RuSbS (P21/c) was studied in r²SCAN, where its V/N equals 18 A^3/atom.
Within r²SCAN, Li2SrRu2O7 (I4/mmm) is found to have a ΔE_f of -1.8 eV atom⁻¹.
Cs3 Nb1 Pb2 Sn3 (Cmcm) was studied in GGA-PBE, where its calculated band gap equals 0.0 eV.
Ga1 Li2 Pt1 (F4̄3m) was studied in r²SCAN, where its mass density equals 8.51 g/cm^3, its cohesive energy (E_coh) equals 3.61 eV atom⁻¹ and its density of states at the Fermi level equals 0.33 per eV per atom.
Al1 Ca2 Nb1 O6 (P2₁/c) was studied in r²SCAN, where its V/N equals 11 A^3/atom.
Cl6 Cr1 Mn1 Tl1 (F4̄3m) was studied in r²SCAN, where its mass density equals 3.79 g/cm^3 and its cohesive energy (E_coh) equals 3.24 eV atom⁻¹.
Be1 F6 Na1 Sb1 (P2₁) was studied in r²SCAN, where its ΔE_f equals -2.9 eV atom⁻¹.
ordered In₀.₅Al₀.₅SiO₃ (C2) was studied in r²SCAN, where its net magnetic moment μ equals 0.0 μB per atom.
As2 Ge3 Sn4 Te7 (Cm) was studied in r2SCAN+rVV10, where its net magnetic moment μ equals 0.0 μB per atom.
Within r²SCAN, Fe3 Pd1 (R3̄m) is found to have a net magnetic moment μ of 2.3 μB per atom.
Within GGA-PBE, tetragonal copper manganese arsenide (P4/nmm) is found to have a V/N of 14 A^3/atom.
Within r²SCAN, TlB6 (Pm-3m) is found to have a V/N of 11 A^3/atom.
Al1 F6 Li1 Rb2 (P6₃mc) was studied in r2SCAN+rVV10, where its V/N equals 13 A^3/atom.
Within r2SCAN+U, As1 Fe1 Ni1 O5 (P4₁22) is found to have a mass density of 4.73 g/cm^3 and a formation energy with respect to competing phases of 32 meV per atom.
Within r²SCAN, La2 O11 Os2 (I4/mmm) is found to have a ΔE_f of -1.8 eV atom⁻¹.
Within r²SCAN, Ba2 Cl2 Se1 (P3̄m1) is found to have a net magnetic moment μ of 0.0 μB per atom.